formula, symmetry, case, functional, remark, result
HoPdIn, P-62m, "(10-10) surface, ending in half a plane of HoPdIn over In", DFT (r2SCAN), -, work function 3.91 eV
MgB4, Pnma, self-trapped electron, DFT (r2SCAN), no self-trapped carrier was found, energy gain upon self-trapping 0.00 eV